First-principles data

gaseous Rh(HCOO)Cl2 / ωB97X-D3(BJ) / dipole moment 3.16 D
dissociation of adsorbed TiBr2 into TiBr* and Br* on Si-terminated C54 TiSi2(111) / harmonic transition-state theory on RPBE//rev-vdW-DF2 / log10 of the forward rate constant in s⁻¹ (200 °C) 9.3 / log10 of the forward rate constant in s⁻¹ (300 °C) 9.8 / log10 of the forward rate constant in s⁻¹ (400 °C) 10.2 / log10 of the backward rate constant in s⁻¹ (300 °C, per site at unit coverages) 10.2
Ruddlesden-Popper-type Sr3Ti2O7, (001) film at +3% biaxial strain, space group Cmc21 / r²SCAN+rVV10 (remark: not checked against measurements) / strain energy relative to the stress-free cell 218.5 meV per formula unit / mean in-plane stress (positive if tensile) 6.2 GPa
the reaction Ta(CH3O)5* + H* → Ta(CH3O)4* + CH3OH* on Si-terminated TaSi2(10-12) / harmonic transition-state theory on RPBE//rev-vdW-DF2 (remark: the saddle is only one stage's, and another may be higher; DFT didn't follow the whole path) / log10 of the forward rate constant in s⁻¹ (200 °C, per site at unit coverages) -2.2 / log10 of the forward rate constant in s⁻¹ (300 °C, per site at unit coverages) 0.4 / log10 of the forward rate constant in s⁻¹ (400 °C, per site at unit coverages) 2.2 / log10 of the backward rate constant in s⁻¹ (300 °C, per site at unit coverages) -7.1
gas-phase reaction GaH2(OEt) → GaH3 + MeCHO / transition-state theory on ωB97M(2)//PBE0-D3(BJ) (remark: not checked against measurements; the saddle lies below the separated products) / log10 of the high-pressure rate constant in s⁻¹ (200 °C) -1.3 / log10 of the high-pressure rate constant in s⁻¹ (300 °C) 1.2 / log10 of the high-pressure rate constant in s⁻¹ (400 °C) 3.0
heavily Al-doped 4H-SiC (P6_3mc) with 2.08% substitution on the C sublattice (1.0×10²¹ cm⁻³), periodic array of neutral dopants, site beside 4 Si (hexagonal), at the undoped r2SCAN lattice, site symmetry 3m, no spin-orbit coupling / r2SCAN (remark: not checked against measurements; another form is close in energy, and other methods may prefer it; the valence band edge is ill-defined) / theoretical mean energy of the majority-spin impurity band in the gap (above the valence band edge) 0.82 eV / theoretical bottom of the majority-spin impurity band in the gap (above the valence band edge) 0.73 eV / theoretical top of the majority-spin impurity band in the gap (above the valence band edge) 0.92 eV / filling of the majority-spin impurity band in the gap 100 % / share on Al of the majority-spin impurity band in the gap 19 % / share on Al's neighbors of the majority-spin impurity band in the gap 29 %
Si–N bond rupture upon HF attack on the silicon nitride model compound Si(NH2)2(OH)-NHSiH3 in aqueous media, 3 further explicit waters, etchant at 1 mol/L, associative path / ωB97M-V/SMD//B3LYP-D4 (remark: this method missed its lab check) / electronic energy of the third intermediate relative to the separated reactants (adduct) -124.7 kJ/mol / electronic energy of the fourth transition state relative to the separated reactants (Si-F forms) -88.0 kJ/mol / electronic energy of the fourth intermediate relative to the separated reactants (adduct) -138.0 kJ/mol / electronic energy of the fifth transition state relative to the separated reactants (H transfer) -96.1 kJ/mol / electronic energy of the fifth intermediate relative to the separated reactants (adduct) -104.4 kJ/mol / electronic energy of the sixth transition state relative to the separated reactants (H transfer) -86.0 kJ/mol
bare CoSi2(111) slab whose topmost trilayer is Si–Co–Si, C atom (bonded to N and 3 C; C-N 1.49 Å, C-C 1.53 Å) of intact adsorbed SiH2(NHtBu)2, coverage 0.91 per nm² / r²SCAN ΔSCF on r²SCAN+rVV10 geometries (remark: not checked against measurements; at best metastable, as a reacted form is lower; the hole is probably overscreened in this small cell) / core-level C 1s binding-energy shift (relative to C bonded to N and 3 C in gaseous SiH2(NHtBu)2, after adding the adsorbate-free surface's work function) 0.12 eV / final-state (screening) part of the C 1s shift (relative to C bonded to N and 3 C in gaseous SiH2(NHtBu)2, after adding the adsorbate-free surface's work function) -1.32 eV